Computed values

Compound & Case & Functional & Harmonic frequency of the guest's 13th highest mode (frozen sheet) [cm-1] & Magnitude of the imaginary frequency along the path for a fixed sheet [cm-1] \\
\hline
one CH4 molecule on free-standing monolayer h-BN with a ten-atom hole (two fused rings) whose 8 rim atoms each carry one H & at the top of the barrier to passing through, sides of the relaxed defect inequivalent, one called upper & r2SCAN+rVV10 & 128 & 123 \\